{"formula": "Hf₂InN", "sg": "P6₃/mmc", "case": "P as a dilute alloying solute", "xc": "r2SCAN", "heat of solution of phosphorus on the nitrogen sublattice [eV]": -1.68, "N-site substitutional solution enthalpy of P at solute saturation [eV]": 1.10, "misfit volume of substitutional phosphorus on the nitrogen sublattice [Å³]": 14.1}
{"formula": "ordered Hf₀.₂₅Ti₀.₇₅N", "sg": "Cmmm", "case": "P as a dilute alloying solute", "xc": "r2SCAN", "heat of solution of phosphorus on the nitrogen sublattice [eV]": 0.83, "N-site substitutional solution enthalpy of P at solute saturation [eV]": 2.79, "misfit volume of substitutional phosphorus on the nitrogen sublattice [Å³]": 11.5}
{"formula": "TiNbN₂", "sg": "P4/mmm", "case": "P as a dilute alloying solute", "xc": "r2SCAN", "heat of solution of phosphorus on the nitrogen sublattice [eV]": 1.24, "N-site substitutional solution enthalpy of P at solute saturation [eV]": 2.98, "misfit volume of substitutional phosphorus on the nitrogen sublattice [Å³]": 11.0}